r²SCAN gives hexagonal Mn5Pt (space group P-62m) (keeping the Mn5Ni lattice) a density of states within about 0.2 eV of the Fermi level of 1.093 states/eV per atom, a shear modulus (Hill average) of 179.9 GPa, a Young's modulus (Hill average) of 474.3 GPa, an elastic constant C11 of 665.0 GPa, an elastic constant C12 of 374.3 GPa and an elastic constant C13 of 269.7 GPa.
r²SCAN predicts that trigonal HfVMo2N4 (space group P3m1) ((0001)-plane biaxial strain: -1%) (remark: doubtful: the average over energy may be far from the value at the Fermi level itself, and can even change the other way) has a density of states within about 0.2 eV of the Fermi level of 0.437 states/eV per atom.
LDA gives trigonal Mo2TiS2Se4 (space group P-3m1) (keeping the Hf2TiS2Se4 lattice) a density of states within about 0.2 eV of the Fermi level of 0.583 states/eV per atom.
HSE06 gives Hf2SiPTe2 (space group P-4m2) a density of states within about 0.2 eV of the Fermi level of 0.191 states/eV per atom.
SCAN predicts that trigonal SnTi3C2Se2 (space group P3m1) (under an applied pressure of 2 GPa) has a density of states within about 0.2 eV of the Fermi level of 0.368 states/eV per atom.
PBEsol gives Ti2Ni3 (space group Cmcm) (+1% uniaxial strain along [100]) a density of states within about 0.2 eV of the Fermi level of 0.741 states/eV per atom, an energy relative to the unstrained cell of 0.819 meV/atom and a uniaxial stress, positive in tension of 2.172 GPa.
PBEsol predicts that orthorhombic MoIr2Co (space group Cmcm) ((001)-plane biaxial strain: +1.5%) has a density of states within about 0.2 eV of the Fermi level of 0.885 states/eV per atom, an energy relative to the unstrained cell of 11.48 meV/atom and a mean in-plane stress, positive in tension of 8.967 GPa.
PBEsol predicts that tetragonal Pd2Co3Pt2Ni (space group I-4m2) ((100)-plane biaxial strain: -0.75%) (remark: doubtful: the cells may differ in a second way, such as a distortion that only some of them made, so their differences needn't come from the stated change) has a density of states within about 0.2 eV of the Fermi level of 1.175 states/eV per atom.
PBEsol predicts that KAg3S2 (space group R-3m) has a density of states within about 0.2 eV of the Fermi level of 0.088 states/eV per atom.
PBEsol gives tetragonal YbCo2Ga2 (space group I4/mmm) (-3% (001) biaxial strain, out-of-plane dimension fixed) (remark: doubtful: the average over energy may be far from the value at the Fermi level itself, and can even change the other way) a density of states within about 0.2 eV of the Fermi level of 1.842 states/eV per atom.
r²SCAN gives tetragonal Cu8Si (space group I4/mmm) (remark: doubtful: the k-mesh, or the interpolation on it, may be too coarse) a density of states within about 0.2 eV of the Fermi level of 0.252 states/eV per atom.
r2SCAN-L gives rhombohedral PtPdGe2Si2 (space group R-3m) a density of states within about 0.2 eV of the Fermi level of 0.353 states/eV per atom.
PBEsol+D3(BJ) predicts that SrGa2 (space group P6/mmm) has a density of states within about 0.2 eV of the Fermi level of 0.467 states/eV per atom and a mean Fermi velocity of 5.333 10⁵ m/s.
r²SCAN predicts that cubic WCu3 (space group Fm-3m) ((001)-plane biaxial strain: -1.2%) (remark: doubtful: the average over energy may be far from the value at the Fermi level itself, and can even change the other way) has a density of states within about 0.2 eV of the Fermi level of 0.560 states/eV per atom.
WC gives hexagonal AlSb (space group P6_3/mmc) a density of states within about 0.2 eV of the Fermi level of 0.370 states/eV per atom and a mean Fermi velocity of 8.211 10⁵ m/s.
r2SCAN+D3(BJ) predicts that monoclinic CaCuO2 (space group P2_1/m) has a density of states within about 0.2 eV of the Fermi level of 0.229 states/eV per atom.
BEEF-vdW predicts that cubic PdAu (space group Pm-3m) has a density of states within about 0.2 eV of the Fermi level of 0.787 states/eV per atom and a mean Fermi velocity of 4.087 10⁵ m/s.
LDA gives B2 TiRu (space group Pm-3m) (+2.25% shear strain between [110] and [001]) a density of states within about 0.2 eV of the Fermi level of 0.262 states/eV per atom and a mean Fermi velocity of 7.126 10⁵ m/s.
r²SCAN gives hexagonal TiSe (space group P-6m2) (keeping the ZrSe lattice) a density of states within about 0.2 eV of the Fermi level of 0.267 states/eV per atom, a mean Fermi velocity of 2.021 10⁵ m/s, a shear modulus (Hill average) of 53.11 GPa, a Young's modulus (Hill average) of 120.1 GPa, an elastic constant C11 of 110.9 GPa and an elastic constant C12 of 22.33 GPa.
HSE06 gives Y4AuAsSe2 (space group P2/m) (+1.6% uniaxial strain along [010]) a density of states within about 0.2 eV of the Fermi level of 0.401 states/eV per atom.
HSE03 predicts that monoclinic Cr2Ta2C3 (space group C2/m) has a density of states within about 0.2 eV of the Fermi level of 0.322 states/eV per atom.
r²SCAN gives LuNiGa5 (space group P4/mmm) (+1.5% biaxial strain in the (001) plane) a density of states within about 0.2 eV of the Fermi level of 0.342 states/eV per atom, an energy relative to the unstrained cell of 3.858 meV/atom and a mean in-plane stress, positive in tension of 2.491 GPa.
r²SCAN gives L21 MnFe2Si ((001)-plane biaxial strain: -1.5%) a density of states within about 0.2 eV of the Fermi level of 0.679 states/eV per atom, a mean Fermi velocity of 1.664 10⁵ m/s, a spin polarisation near the Fermi level of 98.37 %, a largest spin moment on one atom of 2.752 μB and a mean in-plane stress, positive in tension of -1.374 GPa.
LDA gives orthorhombic HfIrNiSi2 (space group Cccm) (keeping the HfCoNiSi2 lattice) a density of states within about 0.2 eV of the Fermi level of 0.354 states/eV per atom.
LDA predicts that orthorhombic Ni2Cu (space group Immm) has a density of states within about 0.2 eV of the Fermi level of 1.595 states/eV per atom, a mean Fermi velocity of 1.912 10⁵ m/s, a spin polarisation near the Fermi level of -62.87 % and a largest spin moment on one atom of 0.354 μB.
rSCAN gives trigonal Ni2Au (space group P-3m1) a density of states within about 0.2 eV of the Fermi level of 1.127 states/eV per atom, a mean Fermi velocity of 2.917 10⁵ m/s, a spin polarisation near the Fermi level of -73.77 % and a largest spin moment on one atom of 0.751 μB.
LDA predicts that tetragonal La2Cu3Al4Ge (space group P-4m2) has a density of states within about 0.2 eV of the Fermi level of 0.428 states/eV per atom.
HSE06 predicts that Ir4Zn3Si (space group I4/mmm) has a density of states within about 0.2 eV of the Fermi level of 0.178 states/eV per atom, a shear modulus (Hill average) of 115.0 GPa, a Young's modulus (Hill average) of 298.6 GPa, an elastic constant C11 of 416.3 GPa, an elastic constant C12 of 168.2 GPa and an elastic constant C13 of 174.5 GPa.
r2SCAN+D3(BJ) gives trigonal SnZr2Te3Se3 (space group P3m1) a density of states within about 0.2 eV of the Fermi level of 0.188 states/eV per atom.
LDA predicts that HfAgSiAs (space group P4/nmm) (on the lattice of HfCuSiAs) has a density of states within about 0.2 eV of the Fermi level of 0.217 states/eV per atom.
LDA gives cubic LiHfPd2 (space group Fm-3m) (keeping the MgHfPd2 lattice) a density of states within about 0.2 eV of the Fermi level of 0.611 states/eV per atom, a mean Fermi velocity of 5.811 10⁵ m/s, a shear modulus (Hill average) of 14.67 GPa, a Young's modulus (Hill average) of 42.06 GPa, an elastic constant C11 of 110.7 GPa and an elastic constant C12 of 101.7 GPa.
LDA gives tetragonal YRh2P2 (space group P4/nmm) (-1% strain applied along the [001] axis) a density of states within about 0.2 eV of the Fermi level of 0.524 states/eV per atom.